First-principles data

1. Ge(111), with one H on each top Ge atom, etch step (*Ge)GeH2F + HCl(g) → *GeH + GeH2ClF(g) (HCl breaking the last Ge-Ge back bond), 1.25 nm² cell: transition-state theory on rev-vdW-DF2//r²SCAN+rVV10 (remark: r2SCAN+rVV10 missed its lab check on barriers) common logarithm of the rate in s⁻¹ per empty site for crossing the barrier from the gas at 1 Torr and 25 °C -13.9, common logarithm of the rate in s⁻¹ per empty site for crossing the barrier from the gas at 1 Torr and 250 °C -6.8, common logarithm of the rate in s⁻¹ per empty site for crossing the barrier from the gas at 1 Torr and 600 °C -2.9, log10 of the rate constant in s⁻¹ for passage from the adsorbed state through the TS at 25 °C -9.2, log10 of the rate constant in s⁻¹ for passage from the adsorbed state through the TS at 250 °C -0.2, log10 of the rate constant in s⁻¹ for passage from the adsorbed state through the TS at 600 °C 4.6
2. H-covered GaP(001)-2×2, reaction Si2H6(g) + H* → SiH3* + SiH4(g) (exchange with a surface group; the molecule's Si atom bonds to the surface group's H atom, and the rest of the molecule stays on the surface) at a surface P atom, one H on each dimer, 1.18 nm² cell: transition-state theory on r²SCAN+rVV10 (remark: not checked against measurements) log_10 r for barrier crossing from the gas phase (r in s⁻¹ per unoccupied site, p = 1 Torr, T = 400 °C) -7.0, log_10 r for barrier crossing from the gas phase (r in s⁻¹ per unoccupied site, p = 1 Torr, T = 550 °C) -5.1, log_10 r for barrier crossing from the gas phase (r in s⁻¹ per unoccupied site, p = 1 Torr, T = 700 °C) -3.8, lg(k/s⁻¹) for passage over the barrier from the adsorbed state at 400 °C 0.2, lg(k/s⁻¹) for passage over the barrier from the adsorbed state at 550 °C 2.6, lg(k/s⁻¹) for passage over the barrier from the adsorbed state at 700 °C 4.2
3. strained H/GaN(0001) (ε$_{∥}$ = −3.0%, H-covered away from the active site), reaction NH3(g) + CH3* → NH2* + CH4(g) (exchange with a surface group; the molecule's H atom bonds to the surface group's C atom, and the rest of the molecule stays on the surface) at a surface Ga atom, H on 3 of every 4 surface atoms, including a neighbouring Ga, 0.99 nm² slab cell: transition-state theory on RPBE//r²SCAN+rVV10 (remark: not checked against measurements) lg(r/s⁻¹) per free surface site, gas → TS, 1 Torr, 700 °C -0.1, lg(r/s⁻¹) per free surface site, gas → TS, 1 Torr, 900 °C 0.3, lg(r/s⁻¹) per free surface site, gas → TS, 1 Torr, 1100 °C 0.6, common logarithm of the rate constant in s⁻¹ for the adsorbed reactant to cross the barrier at 700 °C 6.0, common logarithm of the rate constant in s⁻¹ for the adsorbed reactant to cross the barrier at 900 °C 7.3, common logarithm of the rate constant in s⁻¹ for the adsorbed reactant to cross the barrier at 1100 °C 8.1
4. α-cristobalite SiO$_{2}$(101) with a single-silanol surface concentration of 4.9 × 10¹⁴ cm⁻², reaction O-H* + SiI4 → O-SiI3* + HI (first ligand exchange), 1.63 nm² surface cell: transition-state theory on HSE06-D3(BJ)//r²SCAN+rVV10 with a CCSD(T) cluster correction (remark: r2SCAN+rVV10 missed its lab check on barriers) log_10 r for barrier crossing from the gas phase (r in s⁻¹ per unoccupied site, p = 1 Torr, T = 100 °C) -6.1, log_10 r for barrier crossing from the gas phase (r in s⁻¹ per unoccupied site, p = 1 Torr, T = 200 °C) -5.0, log_10 r for barrier crossing from the gas phase (r in s⁻¹ per unoccupied site, p = 1 Torr, T = 300 °C) -4.2, log_10 r for barrier crossing from the gas phase (r in s⁻¹ per unoccupied site, p = 1 Torr, T = 400 °C) -3.7, lg(k/s⁻¹) for passage over the barrier from the adsorbed state at 100 °C -3.7, lg(k/s⁻¹) for passage over the barrier from the adsorbed state at 200 °C -0.4
5. LaF3(0001), ligand transfer F* + HCOOH → HCOO* + HF, which hands HCOO to a top La atom (originally bonded to 9 F), 1.33 nm² cell: transition-state theory on HSE06-D3(BJ)//r²SCAN+rVV10 (remark: r2SCAN+rVV10 missed its lab check on barriers; a lower path may exist; the products lie above the transition state; the saddle may be that of another motion) log10 of the pseudo-first-order rate constant in s⁻¹ per free site, from the gas at 1 Torr and 250 °C 4.7, log10 of the pseudo-first-order rate constant in s⁻¹ per free site, from the gas at 1 Torr and 350 °C 4.1, lg(k/s⁻¹) at 150 °C, reactant already adsorbed 6.6, lg(k/s⁻¹) at 250 °C, reactant already adsorbed 7.6, lg(k/s⁻¹) at 350 °C, reactant already adsorbed 8.3
6. hydroxylated anatase TiO2(001), with 4.7 terminal OH per nm², reaction OH* + MeOH → OMe* + H2O (surface group's replacement), 1.28 nm² cell: transition-state theory on HSE06-D3(BJ)//r²SCAN+rVV10 (remark: not checked against measurements) lg(r/s⁻¹) per free surface site, gas → TS, 1 Torr, 100 °C 4.0, lg(r/s⁻¹) per free surface site, gas → TS, 1 Torr, 200 °C 3.4, lg(r/s⁻¹) per free surface site, gas → TS, 1 Torr, 300 °C 3.1, lg(r/s⁻¹) per free surface site, gas → TS, 1 Torr, 400 °C 2.9, common logarithm of the rate constant in s⁻¹ for the adsorbed reactant to cross the barrier at 100 °C 5.5, common logarithm of the rate constant in s⁻¹ for the adsorbed reactant to cross the barrier at 200 °C 7.0
7. otherwise clean GaAs(001)-β2(2×4), reaction H2(g) + CH3* → H* + CH4(g) (exchange with a surface group; the molecule's H atom bonds to the surface group's C atom, and the rest of the molecule stays on the surface) at a surface Ga atom at the trench's edge, a neighbouring As bears H, 2.55 nm² cell: transition-state theory on rev-vdW-DF2//r²SCAN+rVV10 (remark: not checked against measurements) lg(r/s⁻¹) per free surface site, gas → TS, 1 Torr, 400 °C -7.3, lg(r/s⁻¹) per free surface site, gas → TS, 1 Torr, 550 °C -5.4, lg(r/s⁻¹) per free surface site, gas → TS, 1 Torr, 700 °C -4.1
8. chlorinated alpha-Al$_{2}$O$_{3}$(0001), terminal Cl at 5.1 per nm² and bridging OH at 5.1 per nm², reaction O-H* + ZrCl4 → O-ZrCl3* + HCl (first ligand exchange), 1.37 nm² surface cell: transition-state theory on HSE06-D3(BJ)//r²SCAN+rVV10 (remark: r2SCAN+rVV10 missed its lab check on barriers) log_10 r for barrier crossing from the gas phase (r in s⁻¹ per unoccupied site, p = 1 Torr, T = 100 °C) -17.5, log_10 r for barrier crossing from the gas phase (r in s⁻¹ per unoccupied site, p = 1 Torr, T = 200 °C) -13.7, log_10 r for barrier crossing from the gas phase (r in s⁻¹ per unoccupied site, p = 1 Torr, T = 300 °C) -11.2, log_10 r for barrier crossing from the gas phase (r in s⁻¹ per unoccupied site, p = 1 Torr, T = 400 °C) -9.4, lg(k/s⁻¹) for passage over the barrier from the adsorbed state at 100 °C -11.9, lg(k/s⁻¹) for passage over the barrier from the adsorbed state at 200 °C -6.8
9. bare amorphous HfO2, etch step CH3F(g) → CH3 (on 1 O) + F (on 1 Hf), with the surface's O-Hf formed, and Hf-O parted (CH3F breaking its C-F bond), 1.19 nm² cell: transition-state theory on rev-vdW-DF2//r²SCAN+rVV10 (remark: not checked against measurements; one patch of a glass that a learned potential made) log10 of the pseudo-first-order rate constant in s⁻¹ per free site, from the gas at 1 Torr and 250 °C 0.0, log10 of the pseudo-first-order rate constant in s⁻¹ per free site, from the gas at 1 Torr and 600 °C 0.9, lg(k/s⁻¹) at 25 °C, reactant already adsorbed -4.2, lg(k/s⁻¹) at 250 °C, reactant already adsorbed 2.8, lg(k/s⁻¹) at 600 °C, reactant already adsorbed 6.6
10. Si(111) surface with H termination, reaction CH3(g) + H* → CH4(g) (abstraction by a radical) at a surface Si atom, surface cell area 1.15 nm²: transition-state theory on HSE06-D3(BJ)//r²SCAN+rVV10 with a CCSD(T) cluster correction (remark: r2SCAN+rVV10 missed its lab check on barriers) lg(r/s⁻¹) per free surface site, gas → TS, 1 Torr, 400 °C 3.2, lg(r/s⁻¹) per free surface site, gas → TS, 1 Torr, 600 °C 3.5, lg(r/s⁻¹) per free surface site, gas → TS, 1 Torr, 800 °C 3.7, lg(r/s⁻¹) per free surface site, gas → TS, 1 Torr, 1000 °C 3.9
11. otherwise pristine InAs(001)-(2×4)β2, reaction H2(g) + Cl* → H* + HCl(g) (exchange with a surface group; the molecule's H atom bonds to the surface group's Cl atom, and the rest of the molecule stays on the surface) at a surface In atom at the trench's edge, H bonded to a neighbouring As, A = 2.96 nm² per cell: transition-state theory on rev-vdW-DF2//r²SCAN+rVV10 (remark: not checked against measurements; the products lie above the transition state) lg(r/s⁻¹) per free surface site, gas → TS, 1 Torr, 400 °C -3.9, lg(r/s⁻¹) per free surface site, gas → TS, 1 Torr, 550 °C -2.6, lg(r/s⁻¹) per free surface site, gas → TS, 1 Torr, 700 °C -1.7
12. bare Co(0001), etch step SF6(g) → F (on 3 Co) + SF5 (on 2 Co), where the SF5 is held only through its F, with no bond from its S to the surface (SF6 breaking its S-F bond), 0.84 nm² cell: transition-state theory on r²SCAN+rVV10 (remark: not checked against measurements; a lower path may exist) log10 of the pseudo-first-order rate constant in s⁻¹ per free site, from the gas at 1 Torr and 25 °C 2.5, log10 of the pseudo-first-order rate constant in s⁻¹ per free site, from the gas at 1 Torr and 250 °C 3.1, log10 of the pseudo-first-order rate constant in s⁻¹ per free site, from the gas at 1 Torr and 600 °C 3.7, lg(k/s⁻¹) at 25 °C, reactant already adsorbed 8.6, lg(k/s⁻¹) at 250 °C, reactant already adsorbed 10.8, lg(k/s⁻¹) at 600 °C, reactant already adsorbed 12.0
13. pristine ($\bar{1}$11) facet of monoclinic-phase ZrO$_{2}$, etch step Br2(g) → Br (on 1 O) + Br (on 1 Zr) (Br2 breaking its Br-Br bond), 1.33 nm² supercell: transition-state theory on rev-vdW-DF2//r²SCAN+rVV10 (remark: not checked against measurements; a lower path may exist) common logarithm of the rate in s⁻¹ per empty site for crossing the barrier from the gas at 1 Torr and 600 °C 3.9, log10 of the rate constant in s⁻¹ for passage from the adsorbed state through the TS at 25 °C 5.5, log10 of the rate constant in s⁻¹ for passage from the adsorbed state through the TS at 250 °C 8.4, log10 of the rate constant in s⁻¹ for passage from the adsorbed state through the TS at 600 °C 9.9
14. clean GaAs (110) facet, reaction Ga(CH3)3(g) → Ga(CH3)2* + CH3* (dissociative adsorption; Ga(CH3)2 goes to the Bi atom and CH3 to the Ga atom) at two bonded surface atoms (bare Ga and bare Bi), surface cell area 1.35 nm²: transition-state theory on r²SCAN+rVV10 (remark: this method missed its lab check on barriers; a barrierless path may exist) lg(r/s⁻¹) per free surface site, gas → TS, 1 Torr, 400 °C 2.0, lg(r/s⁻¹) per free surface site, gas → TS, 1 Torr, 550 °C 1.7, lg(r/s⁻¹) per free surface site, gas → TS, 1 Torr, 700 °C 1.4, common logarithm of the rate constant in s⁻¹ for the adsorbed reactant to cross the barrier at 400 °C 11.2, common logarithm of the rate constant in s⁻¹ for the adsorbed reactant to cross the barrier at 550 °C 11.5, common logarithm of the rate constant in s⁻¹ for the adsorbed reactant to cross the barrier at 700 °C 11.7
15. Si$_{0.5}$Ge$_{0.5}$(100), OH-terminated Si and H-terminated Ge in each dimer, on alternate sides of the row, etch step (*GeH)(*Si)2Si(OH) + H2O(g) → (*Si)2Si(OH)2 + *GeH2 (H2O breaking the Si-Ge dimer bond), Si site with starting neighbours O 1.66 Å, Si 2.35 Å, Si 2.37 Å, Ge 2.47 Å, cell area 1.22 nm²: transition-state theory on ωB97M-V//r²SCAN+rVV10 (remark: r2SCAN+rVV10 missed its lab check on barriers; one random arrangement of the alloy) log10 of the pseudo-first-order rate constant in s⁻¹ per free site, from the gas at 1 Torr and 25 °C -11.1, log10 of the pseudo-first-order rate constant in s⁻¹ per free site, from the gas at 1 Torr and 250 °C -5.4, log10 of the pseudo-first-order rate constant in s⁻¹ per free site, from the gas at 1 Torr and 600 °C -2.2, lg(k/s⁻¹) at 25 °C, reactant already adsorbed -10.3, lg(k/s⁻¹) at 250 °C, reactant already adsorbed -0.7, lg(k/s⁻¹) at 600 °C, reactant already adsorbed 4.4
16. clean (110) InP, reaction H2O(g) → OH* + H* (dissociative adsorption; OH goes to the In atom and H to the P atom) at two bonded surface atoms (bare In and bare P), 1.47 nm² surface cell: transition-state theory on HSE06-D3(BJ)//r²SCAN+rVV10 (remark: r2SCAN+rVV10 missed its lab check on barriers) log_10 r for barrier crossing from the gas phase (r in s⁻¹ per unoccupied site, p = 1 Torr, T = 400 °C) -2.5, log_10 r for barrier crossing from the gas phase (r in s⁻¹ per unoccupied site, p = 1 Torr, T = 550 °C) -1.6, log_10 r for barrier crossing from the gas phase (r in s⁻¹ per unoccupied site, p = 1 Torr, T = 700 °C) -0.9, lg(k/s⁻¹) for passage over the barrier from the adsorbed state at 400 °C 1.4, lg(k/s⁻¹) for passage over the barrier from the adsorbed state at 550 °C 3.4, lg(k/s⁻¹) for passage over the barrier from the adsorbed state at 700 °C 4.9
17. bare (110) surface of rutile GeO$_{2}$, etch step CH3F(g) → CH3 (on 1 O) + F (on 1 Ge) (CH3F breaking its C-F bond), 1.07 nm² supercell: transition-state theory on r²SCAN+rVV10 (remark: not checked against measurements; sensitive to the slab's thickness) common logarithm of the rate in s⁻¹ per empty site for crossing the barrier from the gas at 1 Torr and 250 °C -4.3, common logarithm of the rate in s⁻¹ per empty site for crossing the barrier from the gas at 1 Torr and 600 °C -1.5, log10 of the rate constant in s⁻¹ for passage from the adsorbed state through the TS at 25 °C -12.0, log10 of the rate constant in s⁻¹ for passage from the adsorbed state through the TS at 250 °C -1.4, log10 of the rate constant in s⁻¹ for passage from the adsorbed state through the TS at 600 °C 4.3
18. otherwise H-covered cubic SiC(001)-2×1 (3C polytype), reaction SiCl3CH3(g) → SiCl2CH3* + Cl* (dissociative adsorption) at the two atoms of one dimer (bare Si and bare Si), surface cell area 1.52 nm²: transition-state theory on r²SCAN+rVV10 (remark: this method missed its lab check on barriers) lg(r/s⁻¹) per free surface site, gas → TS, 1 Torr, 1100 °C 1.8, lg(r/s⁻¹) per free surface site, gas → TS, 1 Torr, 1350 °C 1.8, lg(r/s⁻¹) per free surface site, gas → TS, 1 Torr, 1600 °C 1.7, common logarithm of the rate constant in s⁻¹ for the adsorbed reactant to cross the barrier at 1100 °C 11.3, common logarithm of the rate constant in s⁻¹ for the adsorbed reactant to cross the barrier at 1350 °C 11.4, common logarithm of the rate constant in s⁻¹ for the adsorbed reactant to cross the barrier at 1600 °C 11.4
19. clean Ge(001)-2×1, reaction NH3(g) → NH2* + H* (dissociative adsorption; NH2 goes to the Ge atom and H to the Sn atom) at the two atoms of one dimer (bare Ge and bare Sn), 2.56 nm² cell: transition-state theory on HSE06-D3(BJ)//r²SCAN+rVV10 (remark: r2SCAN+rVV10 missed its lab check on barriers) lg(r/s⁻¹) per free surface site, gas → TS, 1 Torr, 300 °C -3.0, lg(r/s⁻¹) per free surface site, gas → TS, 1 Torr, 400 °C -2.2, lg(r/s⁻¹) per free surface site, gas → TS, 1 Torr, 500 °C -1.6, common logarithm of the rate constant in s⁻¹ for the adsorbed reactant to cross the barrier at 300 °C -2.3, common logarithm of the rate constant in s⁻¹ for the adsorbed reactant to cross the barrier at 400 °C -0.1, common logarithm of the rate constant in s⁻¹ for the adsorbed reactant to cross the barrier at 500 °C 1.5
20. a-Si$_{3}$N$_{4}$ (4.3 F nm⁻², 4.3 NH nm⁻²), etch step (*N)2(*NH)SiF + HCl(g) → (*N)(*NH)SiClF + *NH (HCl breaking the Si-N back bond (to *N)), reacting Si: initial d(Si-F) = 1.59 Å, d(Si-N) = 1.69, 1.80, 1.84 Å, 1.80 Å bond broken, 1.16 nm² supercell: transition-state theory on RPBE//r²SCAN+rVV10 (remark: r2SCAN+rVV10 missed its lab check on barriers; its edge-sharing tetrahedra may be unusually reactive; one patch of a glass that a learned potential made; one site of one small amorphous model; the surface is metastable, as it has a lower form) common logarithm of the rate in s⁻¹ per empty site for crossing the barrier from the gas at 1 Torr and 25 °C -20.8, common logarithm of the rate in s⁻¹ per empty site for crossing the barrier from the gas at 1 Torr and 250 °C -11.1, common logarithm of the rate in s⁻¹ per empty site for crossing the barrier from the gas at 1 Torr and 600 °C -5.9
21. otherwise uncovered (10$\bar{1}$0) surface of AlN, reaction GeH4(g) + NH2* → NH(GeH3)* + H2(g) (exchange with a surface group; the molecule's Ge atom gives one of its own H atoms to the leaving group, and takes the surface's) at a surface Al atom, H bonded to a neighbouring N, A = 1.23 nm² per cell: transition-state theory on RPBE//r²SCAN+rVV10 (remark: not checked against measurements; a lower path may exist; the reference surface relaxed to a lower form; the surface rearranged as it relaxed) lg(r/s⁻¹) per free surface site, gas → TS, 1 Torr, 1100 °C -4.6, lg(r/s⁻¹) per free surface site, gas → TS, 1 Torr, 1350 °C -3.0, lg(r/s⁻¹) per free surface site, gas → TS, 1 Torr, 1600 °C -1.8, common logarithm of the rate constant in s⁻¹ for going from an intermediate over the barrier at 1100 °C 3.9
22. surface-fluorinated bixbyite In$_{2}$O$_{3}$(111) (F coverage: 3.4 atoms/nm²), ligand transfer F* + SiCl3(CH3) → Cl* + SiFCl2(CH3), which hands Cl to a top In atom (originally bonded to 3 O and 3 F), surface unit cell of 1.78 nm²: transition-state theory on r²SCAN+rVV10 (remark: this method missed its lab check on barriers) log10 of the pseudo-first-order rate constant in s⁻¹ per free site, from the gas at 1 Torr and 150 °C -4.0, log10 of the pseudo-first-order rate constant in s⁻¹ per free site, from the gas at 1 Torr and 250 °C -3.2, log10 of the pseudo-first-order rate constant in s⁻¹ per free site, from the gas at 1 Torr and 350 °C -2.6
23. diamond(111), with one H on each top C atom, etch step (*C)3CH + HCl(g) → (*C)3CCl + H2(g) (HCl replacing H), 0.88 nm² cell: transition-state theory on HSE06-D3(BJ)//r²SCAN+rVV10 with a CCSD(T) cluster correction (remark: r2SCAN+rVV10 missed its lab check on barriers; the saddle may be that of another motion) common logarithm of the rate in s⁻¹ per empty site for crossing the barrier from the gas at 1 Torr and 25 °C -50.2, common logarithm of the rate in s⁻¹ per empty site for crossing the barrier from the gas at 1 Torr and 250 °C -26.5, common logarithm of the rate in s⁻¹ per empty site for crossing the barrier from the gas at 1 Torr and 600 °C -13.7, log10 of the rate constant in s⁻¹ for passage from the adsorbed state through the TS at 25 °C -44.3, log10 of the rate constant in s⁻¹ for passage from the adsorbed state through the TS at 250 °C -19.9
24. clean InN(10-10), reaction PH3(g) → PH2* + H* (dissociative adsorption; PH2 goes to the N atom and H to the In atom) at two bonded surface atoms (bare In and bare N), 1.61 nm² cell: transition-state theory on r²SCAN+rVV10 (remark: this method missed its lab check on barriers) lg(r/s⁻¹) per free surface site, gas → TS, 1 Torr, 550 °C 4.6, lg(r/s⁻¹) per free surface site, gas → TS, 1 Torr, 700 °C 4.2, common logarithm of the rate constant in s⁻¹ for the adsorbed reactant to cross the barrier at 400 °C 7.0, common logarithm of the rate constant in s⁻¹ for the adsorbed reactant to cross the barrier at 550 °C 7.9, common logarithm of the rate constant in s⁻¹ for the adsorbed reactant to cross the barrier at 700 °C 8.5
25. hydroxylated rutile SnO$_{2}$(110) with 4.7 on-top OH and 4.7 bridging OH per square nanometre, reaction O-ZnMe* + H2O → O-Zn(OH)* + CH4 (co-reactant's ligand exchange; following O-H* + ZnMe2 → O-ZnMe* + CH4; the grafted Zn is bonded to one O and one OH of the surface), surface cell area 1.29 nm²: transition-state theory on rev-vdW-DF2//r²SCAN+rVV10 (remark: r2SCAN+rVV10 missed its lab check on barriers; sensitive to the slab's thickness) lg(r/s⁻¹) per free surface site, gas → TS, 1 Torr, 100 °C -4.2, lg(r/s⁻¹) per free surface site, gas → TS, 1 Torr, 200 °C -3.2, lg(r/s⁻¹) per free surface site, gas → TS, 1 Torr, 300 °C -2.5, lg(r/s⁻¹) per free surface site, gas → TS, 1 Torr, 400 °C -2.0, common logarithm of the rate constant in s⁻¹ for the adsorbed reactant to cross the barrier at 100 °C -1.5, common logarithm of the rate constant in s⁻¹ for the adsorbed reactant to cross the barrier at 200 °C 1.4
26. HfF$_{4}$ (100) surface, ligand transfer F* + SiCl3(CH3) → Cl* + SiFCl2(CH3), which hands Cl to a top Hf atom (originally bonded to 6 F), surface unit cell of 1.52 nm²: transition-state theory on ωB97M-V//r²SCAN+rVV10 (remark: r2SCAN+rVV10 missed its lab check on barriers) log10 of the pseudo-first-order rate constant in s⁻¹ per free site, from the gas at 1 Torr and 150 °C -2.0, log10 of the pseudo-first-order rate constant in s⁻¹ per free site, from the gas at 1 Torr and 250 °C -1.6, log10 of the pseudo-first-order rate constant in s⁻¹ per free site, from the gas at 1 Torr and 350 °C -1.4, lg(k/s⁻¹) at 150 °C, reactant already adsorbed 1.5, lg(k/s⁻¹) at 250 °C, reactant already adsorbed 3.5, lg(k/s⁻¹) at 350 °C, reactant already adsorbed 4.8
27. amorphous Ta2O5 with 4.7 OH per nm², reaction O-Zr(NMe2)3* + H2O → O-Zr(NMe2)2(OH)* + HNMe2 (co-reactant's ligand exchange; following O-H* + Zr(NMe2)4 → O-Zr(NMe2)3* + HNMe2; the grafted Zr is bonded to two O and one OH of the surface), 1.27 nm² cell: transition-state theory on HSE06-D3(BJ)//r²SCAN+rVV10 (remark: r2SCAN+rVV10 missed its lab check on barriers; a higher saddle may lie on the way; one patch of a glass that a learned potential made; the reference surface relaxed to a lower form; the starting fragment isn't quite the equation's) lg(r/s⁻¹) per free surface site, gas → TS, 1 Torr, 100 °C 0.3, lg(r/s⁻¹) per free surface site, gas → TS, 1 Torr, 200 °C 0.7, lg(r/s⁻¹) per free surface site, gas → TS, 1 Torr, 300 °C 1.0, lg(r/s⁻¹) per free surface site, gas → TS, 1 Torr, 400 °C 1.2, common logarithm of the rate constant in s⁻¹ for the adsorbed reactant to cross the barrier at 100 °C 0.7, common logarithm of the rate constant in s⁻¹ for the adsorbed reactant to cross the barrier at 200 °C 3.2
28. hexagonal La$_{2}$O$_{3}$, clean (0001) surface, etch step CHF3(g) → CHF2 (on 1 La and 1 O) + F (on 3 La), with the surface's La-O formed (CHF3 breaking its C-F bond), 1.20 nm² supercell: transition-state theory on HSE06-D3(BJ)//r²SCAN+rVV10 (remark: not checked against measurements; a lower path may exist) common logarithm of the rate in s⁻¹ per empty site for crossing the barrier from the gas at 1 Torr and 25 °C -34.5, common logarithm of the rate in s⁻¹ per empty site for crossing the barrier from the gas at 1 Torr and 250 °C -19.0, common logarithm of the rate in s⁻¹ per empty site for crossing the barrier from the gas at 1 Torr and 600 °C -10.5, log10 of the rate constant in s⁻¹ for passage from the adsorbed state through the TS at 25 °C -28.1, log10 of the rate constant in s⁻¹ for passage from the adsorbed state through the TS at 250 °C -10.5, log10 of the rate constant in s⁻¹ for passage from the adsorbed state through the TS at 600 °C -1.1